{"compound": "K4Ag3AuZr2S8", "space_group": "C2", "method": "DFT-PBEsol", "remark": "doubtful", "directionally averaged hole effective mass (harmonic mean) [mₑ]": 0.772}
{"compound": "Co2N", "space_group": "Pnnm, orthorhombic", "system": "(100) face, 10.6 Å thick", "method": "WC", "remark": "doubtful: it includes the strain energy of another functional's geometry", "surface formation energy [J m-2]": 3.20}
{"compound": "In5SbP2S3", "space_group": "Pmm2, orthorhombic", "method": "DFT-HSE06", "V/N [Å^3/atom]": 28.5}
{"compound": "AuCu3", "space_group": "P63/mmc, hexagonal", "system": "substitutional cobalt impurity at the copper site (CoCu), on 1 of 18 sublattice sites", "method": "r2SCAN+rVV10", "remark": "doubtful", "near-Fermi-level density of states (DOS, window half-width ≈ 0.4 eV) [states/eV per atom]": 0.337, "total spin moment per cell [μ_B]": 1.814}
{"compound": "MgYAuAg", "space_group": "F-43m, cubic", "system": "(110) face, 4.9 Å thick", "method": "HSE12+SOC", "remark": "doubtful: it includes the strain energy of another functional's geometry", "surface formation energy [J m-2]": 0.98}
{"compound": "Lu2S2Te", "space_group": "Immm, orthorhombic", "method": "DFT-HSE06", "computed E_g^dir [eV]": 2.958, "directionally averaged hole effective mass (harmonic mean) [mₑ]": 0.326}
{"compound": "BaInP", "space_group": "Pnma, orthorhombic", "method": "DFT-PBEsol", "formation energy from the elements [eV/atom]": -0.80}
{"compound": "NbRuP", "space_group": "Pnma, orthorhombic", "system": "(010) face, 5.6 Å thick", "method": "TM", "near-Fermi-level density of states (DOS, window half-width ≈ 0.2 eV) [states/eV per atom]": 0.646}
{"compound": "Ru2Co2NiAl5", "space_group": "R-3m, rhombohedral", "system": "(11-20) face, 6.1 Å thick", "method": "DFT-HSE06", "near-Fermi-level density of states (DOS, window half-width ≈ 0.2 eV) [states/eV per atom]": 0.317}
{"compound": "CdHg2SSeTe", "space_group": "Imm2, orthorhombic", "method": "DFT-r2SCAN", "Cd3SSeTe–Hg3SSeTe mixing energy (Imm2 endmembers as reference) [meV atom⁻¹]": -17.04}
{"compound": "MoRu2Co", "space_group": "P-6m2, hexagonal", "system": "(11-20) face, 5.4 Å thick", "method": "WC", "net magnetic moment μ [μ_B/atom]": 0.57}
{"compound": "PuRu", "space_group": "Pm-3m", "system": "(110) surface, 9.4 Å film", "method": "DFT-PBEsol", "remark": "doubtful", "nearest-neighbor distance averaged over all atoms [angstrom]": 2.753, "vertical distance between the film's topmost and bottommost nuclei [angstrom]": 7.271, "shortest interatomic distance d_min [angstrom]": 2.620}
{"compound": "Pt4S3Se5", "space_group": "Cm, monoclinic", "system": "free-standing 2D crystal, 2-layer-thick film", "method": "r2SCAN+D3(BJ)-ATM", "remark": "doubtful", "electron affinity (EA) [eV]": 4.29}
{"compound": "wolframite-type NiMoO4", "space_group": "P2/c, monoclinic", "system": "substitutional rhodium impurity at the nickel site (RhNi), on 1 of 4 sublattice sites", "method": "BLYP", "remark": "not the ground state", "total spin moment per cell [μ_B]": 5, "highest spin moment of any atom [μ_B]": 1.389}
{"compound": "InGa2B2P5", "space_group": "R3m, rhombohedral", "method": "DFT-HSE06", "lattice constant a [angstrom]": 3.651, "lattice parameter c [angstrom]": 45.93, "calculated density [g/cm^3]": 4.046, "nearest-neighbor distance averaged over all atoms [angstrom]": 2.149, "shortest interatomic distance d_min [angstrom]": 1.947}
{"compound": "Nb4VC5", "system": "(110) slab, thickness ≈ 9 Å, indexed as {321} in the underlying cubic cell", "method": "TM", "near-Fermi-level density of states (DOS, window half-width ≈ 0.2 eV) [states/eV per atom]": 0.443}